compound & symmetry & theory & remark & result \\
\hline
Al$_3$Ge$_2$MnZr$_3$ & P$\bar{6}$2m & r²SCAN & - & avg. spin mag. moment per Mn (own + induced) 0.99 μ_B \\
Hf$_4$MnRu$_3$ & Pmmm & r²SCAN & - & avg. spin mag. moment per Mn (own + induced) 0.10 μ_B \\
Ti3Cr2Ge3 & P63/mcm & r²SCAN & - & avg. spin mag. moment per Cr (own + induced) 2.11 μ_B \\
CoFeSi$_2$Y & I$\bar{4}$m2 & r²SCAN & - & avg. spin mag. moment per Fe (own + induced) 0.65 μ_B; avg. spin mag. moment per Co (own + induced) 0.41 μ_B \\
In$_2$La$_3$Sc & Cmmm & r²SCAN & - & avg. spin mag. moment per Sc (own + induced) 0.84 μ_B \\
Zr3Co2PtAl3 & P-62m & r²SCAN & - & avg. spin mag. moment per Co (own + induced) 0.61 μ_B \\
NaLaFeO4 & I4mm & r²SCAN & - & avg. spin mag. moment per Fe (own + induced) 3.81 μ_B \\
CoMn$_3$Sc$_2$ & Cmcm & r²SCAN & - & avg. spin mag. moment per Co (own + induced) 0.43 μ_B \\
Hf$_3$Mn$_2$Rh & P4/mmm & r²SCAN & - & avg. spin mag. moment per Mn (own + induced) 0.34 μ_B \\
Cu$_2$Ge$_4$HfV & P4mm & r²SCAN & - & avg. spin mag. moment per V (own + induced) 0.07 μ_B \\
Nb6VFe & I4/mmm & r²SCAN & - & avg. spin mag. moment per V (own + induced) 1.14 μ_B; avg. spin mag. moment per Fe (own + induced) 1.92 μ_B \\
PtV$_2$ & Fmmm & r²SCAN & The state that began with all its spins parallel has moments of quite other sizes, and lies 0.67 meV per spin above this order in r2SCAN, which is far less than in the model. So its spins don't follow the model, and none of these values can be relied on & avg. spin mag. moment per V (own + induced) 0.82 μ_B \\